InGa₃Sb₄ (P4̄3m)
functional: DFT (LDA)
bulk elastic modulus: 53 GPa

AlN (aluminium nitride) (F4̄3m), (110) facet, 9.3 Å film
functional: r²SCAN+D3(BJ)
remark: doubtful: it includes the strain energy of another functional's geometry
surface energy γ: 2.80 J/m^2

PtAl, (001) film, about 10 Å thick, with Ga for the outermost Al
functional: DFT (PBE)
average nearest-neighbour interatomic distance: 2.561 Å
separation of the outermost nuclei along the surface normal: 8.262 Å
nearest-neighbour separation between a substitutional atom and the host film: 2.563 Å

GeSiO₄ (P2₁/c), (010) facet, 6.6 Å film
functional: HSE06@PBE
ionization potential: 9.87 eV

Sc₂InN₃ (P3̄m1), substitutional oxygen impurity at the nitrogen site (O(N)) (next to 3 In and 3 Sc), 1 in 12
functional: DFT (PBEsol)
ΔE_sub: -2.52 eV

Si₃N₄ (trisilicon tetranitride), (0001) surface slab, about 7 Å thick, with P for the outermost N
functional: PW91
ionization potential: 5.84 eV

Sc3In2N5 (C2/m)
functional: HSEsol
computed Eg: 2.50 eV

2H-molybdenum(IV) telluride (P6₃/mmc), two-dimensional structure, 1 layer
functional: rev-vdW-DF2
average nearest-neighbour interatomic distance: 2.729 Å
separation of the outermost nuclei along the surface normal: 3.629 Å
lattice parameter a: 3.529 Å

CdZn₃S₃Se (Cm), neutral zinc-on-cadmium antisite defect (Zn(Cd)), under +1.6% of biaxial strain in the (001) plane (on the ordered crystal's own axes), 32-atom cell, from the pure elements
functional: DFT (PBE)
defect formation enthalpy ΔHf: -0.21 eV

orthorhombic NiGe (Pnma), (010) surface, 3.5 Å film
functional: DFT (PBE)
remark: doubtful: it includes the strain energy of another functional's geometry
surface energy γ: 1.27 J/m^2

MgCd4HgSe6 (Cm)
functional: LAK
remark: doubtful: it includes the strain energy of another functional's geometry
enthalpy of formation: -0.79 eV/atom

YMn₆SnGe₅ (P6̄m2)
functional: MACE-MPA-0 (machine-learned potential)
enthalpy of formation: -0.31 eV/atom

ThSb₂ (thorium diantimonide), (100) surface slab, about 9 Å thick
functional: DFT (LDA)
density of states N(E) averaged over approximately EF ± 0.2 eV: 0.682 states/eV per atom

AlBN₂ (Pmc2₁), neutral nitrogen-site vacancy (V(N)) (next to 2 Al and 2 B), 64-atom cell
functional: DFT (PBEsol)
computed width of the largest electronic gap close to EF: 1.825 eV
computed HOMO-LUMO energy gap ΔEHL: 0.303 eV

InBi (indium monobismuthide), (100) surface slab, about 12 Å thick
functional: rSCAN
WF: 4.23 eV

In₅Al₂P₇ (R3m), neutral oxygen in an interstitial position (Oᵢ), 42-atom cell, from the pure elements
functional: DFT (PBEsol)
defect formation enthalpy ΔHf: -2.43 eV

Ge5As3 (Pm-3m), neutral Ge vacancy (next to 6 Ge), 32-atom cell, Ge-rich
functional: DFT (PBEsol)
remark: doubtful: it includes the strain energy of another functional's geometry
defect formation enthalpy ΔHf: 0.85 eV

SnPtSe4, sheet
functional: rev-vdW-DF2
ionization potential: 5.70 eV

Sr3AsBr3 (Pm-3m), neutral Br interstitial, 28-atom cell, from the pure elements
functional: rVV10
remark: doubtful: it includes the strain energy of another functional's geometry
defect formation enthalpy ΔHf: -1.42 eV

WMoSi₄ (Imma)
functional: SevenNet-0 (machine-learned potential)
enthalpy of formation: -0.49 eV/atom

Ag₂Mg₄Ga₂Se₇S (Pm)
functional: DFT (PBEsol)
average volume per atom: 24.8 Å³/atom

CoNiSi₄ (C2/m), (001) facet, 12.9 Å film
functional: MACE-MPA-0 (machine-learned potential)
surface energy γ: 1.64 J/m^2

FeB-type titanium monosilicide (Pnma), (100) facet, 13.1 Å film
functional: DFT (PBE)
density of states N(E) averaged over approximately EF ± 0.2 eV: 0.555 states/eV per atom

Sn3H, sheet
functional: DFT (PBEsol)
WF: 4.51 eV

GaN (gallium mononitride), (101̄0) facet, 5.5 Å film
functional: PBE+D4
ionization potential: 5.70 eV
observed: GaN (P63mc): ionisation energy 7.5 eV (p-type; sum of electron affinity and band gap)

CoSi₂ (cobalt disilicide), (111) surface slab, about 12 Å thick, with Cu for the outermost Si
functional: PW91
remark: doubtful
density of states N(E) averaged over approximately EF ± 0.2 eV: 0.438 states/eV per atom

rhombohedral lithium metaniobate (R3c), (112̄0) facet, 5.2 Å film
functional: DFT (LDA)
ionization potential: 6.51 eV

SrCdGeTe₄, (100) surface slab, about 13 Å thick (on the ordered crystal's own axes), with Se for the outermost Te
functional: HSE06@PBE
ionization potential: 5.77 eV

Mo₂SeTe₃ (P3m1)
functional: HSEsol
computed width of the largest electronic gap close to EF: 0.601 eV
computed HOMO-LUMO energy gap ΔEHL: 0.601 eV

FeB-type zirconium monogermanide, (100) facet, 14.2 Å film
functional: SevenNet-0 (machine-learned potential)
surface energy γ: 1.78 J/m^2

InAl2N3 (Cm), neutral N vacancy (site 3 of 6), 36-atom cell
functional: hybrid DFT (HSE06)
remark: doubtful
M_tot per cell: 0.266 μB
maximum site-projected spin moment: 0.038 μB

Al₅As₂Sb₃ (I4̄m2), (100) facet, 8.5 Å film
functional: LAK
remark: doubtful: it includes the strain energy of another functional's geometry
surface energy γ: 0.70 J/m^2